Computed values

[HSE06] Si on C's site near the interface of nitrided SiO2 on the polar faces of 4H-SiC, 0.7 Å into the 4H-SiC from interface 1, the Si face, (0001), of 4H-SiC against nitrided SiO2, at a site bonded to 4 Si (remark: one site in one model; this method missed its lab check): isotropic Si-29 hyperfine coupling constant of the atom with the largest spin density, charge state +1 = -543.4 MHz
[HSE06 ΔSCF on r2SCAN+rVV10 geometries] amino-functionalized (001) facet of monoclinic-phase HfO₂, carrying 3.8 NH₂ bridges and 3.8 OH bridges per nm², surface Hf atom (bonded to 6 O; 1.7 Å below the adsorbate-free surface's top heavy atom) beside adsorbed atomic O, surface coverage 0.95 nm⁻² (remark: its lab check passed, but had no case like this; the surface is metastable, as it has a lower form; its calibration, in a metal, may not carry over; at best metastable, as a reacted form is lower; a bond of the surface opens; less sure for a transition metal in a compound): E_B(Hf 4f7/2) (adsorbate-free surface E_vac = 0, calibrated to one experimental line) = 20.90 eV
[TASK] vacant Si site near the boundary between HfO₂ and a Si(001) substrate, 1.6 Å into the Si from interface 2, the lower (001) face of Si against HfO2, at a site bonded to 4 Si (remark: one site in one model; a nearby site is lower; a lower state of another sort isn't counted; includes a wider rearrangement of the stack; not converged with the cell's size; a charge may be bound only by the small cell; the same calculation in HSE06 missed its lab check): spacing of the (q/q−1) and (q+1/q) charge transition levels, U_eff = ε(q/q−1) − ε(q+1/q), at q = -1 = 0.92 eV
[r2SCAN+rVV10//rev-vdW-DF2] CH3CH2I adsorbed on Rh(111) precovered with 9.9 CO per nm², 1.01 nm² cell (remark: the same calculation in rev-vdW-DF2 missed its lab check on clean surfaces; the slab's lower magnetic state isn't used): adsorbate binding energy (negative = attractive) = -1.18 eV, E_ads − E_ads(clean surface), positive if weaker = 0.38 eV
[PBE0-D3(BJ)//ωB97X-D3(BJ)] reactant complex of the gas-phase oxidative addition Ir(hfac)(CO) + SiH2Cl2 → IrH(SiHCl2)(hfac)(CO), singlet; hfac: hexafluoroacetylacetonate (remark: not checked against measurements): relative enthalpy at 298 K (vs. separated reactants) = -134.5 kJ/mol
[optB88-vdW on rev-vdW-DF2 geometries] bare Ag(111), ordered monolayer of the carboxylic acid C13H10O2 (R-COOH → RCOO* + ½ H2, R = biphenyl-4-yl), 3.47 molecules per nm², 1 per cell (remark: this kind of calculation missed its lab check; such changes were mostly too negative; noisy by about 0.05 eV): work function change upon coating = -0.34 eV
[rev-vdW-DF2] SiH₃SiH₂(ads) on NbSi₂(101̄2) (Si-term., 7.8 CH₃/nm² preadsorbed), in-plane cell area 1.53 nm² (remark: the surface itself rearranges; the layer rearranges into a higher form than its reference, and a lower one may exist; may include a further rebuilding of the surface): net adsorbate charge (Bader partitioning of the electron density) = -0.54 e, work function change upon adsorption, ΔΦ = 0.15 eV, largest harmonic frequency of the adsorbed species = 2146 cm⁻¹
[PBEsol on r2SCAN+rVV10 geometries] perovskite SrHfO3 with 6 Sn for Hf in 8 formula units, one quasi-random cell, stress-free, space group P-1, pseudocubic axes a ≤ b ≤ c (remark: this method missed its lab check): high-frequency dielectric constant along a = 4.36, electronic dielectric constant ε_∞ along b = 4.38, high-frequency dielectric constant along c = 4.36
[r2SCAN+rVV10] ferroelectric orthorhombic (Pca2_1) HfO₂ with 1.56% uncompensated oxygen vacancies (per O site), clamping: polar-phase (001) plane at 0% biaxial strain, orientation: lowest in energy for this phase, cell: Hf₃₂O₆₃: ECN of Hf = 6.7, mean bond length at Hf sites = 2.130 angstrom, ECN of O = 3.4, mean bond length at O sites = 2.129 angstrom
[r2SCAN+rVV10] MeOH adsorbed on hydroxylated tetragonal SrTiO3(001), SrO-ended, with 3.3 OH that bridge two Sr and 3.3 lattice OH per nm², molecular adsorption, coverage 0.83 nm⁻² (remark: the real surface's reconstruction is left out; the surface is metastable, as it has a lower form): deformation energy of the surface = 0.22 eV, adsorbate strain energy (distortion/interaction analysis) = 0.06 eV, interaction energy between the distorted adsorbate and distorted surface = -1.37 eV, nonlocal dispersion component of E_ads = -0.19 eV, adsorption ΔZPE = 0.05 eV, highest adsorbate harmonic frequency = 3106 cm⁻¹
[r2SCAN molecular dynamics] Cl-passivated Si(111) (one Cl per top-layer Si), one impact of a neutral 50 eV Ar atom, polar angle 0°, aim 0.1 Å from highest Si, trajectory clearing Cl at 2.1 Å above the top by 0.10 Å and Si at the top by 0.10 Å, T_slab = 0 K (remark: not checked against measurements; the slab is thin for this impact; one trajectory, not a mean): E_kin(reflected Ar) = 1.21 eV, E_f/E_i of the scattered Ar = 2.4 %, polar emission angle of reflected argon, measured from the target normal = 39 deg, scattering angle θ of reflected argon (from the direction of incidence) = 141 deg
[r2SCAN+rVV10] a free-standing (100) film of 8 cation layers cut from rock salt (Fm-3m) MgO, 2×2 cell, with 4 HF taken up on each face per 35 Å² cell (remark: not checked against measurements): relative change in interlayer spacing from the bulk value for cation layers 1 and 2 (layer 1 at the surface, mean of the two faces) = 54.9 %, relative change in interlayer spacing from the bulk value for cation layers 2 and 3 (layer 1 at the surface, mean of the two faces) = -0.2 %, relative change in interlayer spacing from the bulk value for cation layers 3 and 4 (layer 1 at the surface, mean of the two faces) = 0.1 %, relative change in interlayer spacing from the bulk value for cation layers 4 and 5 (layer 1 at the surface, mean of the two faces) = 0.1 %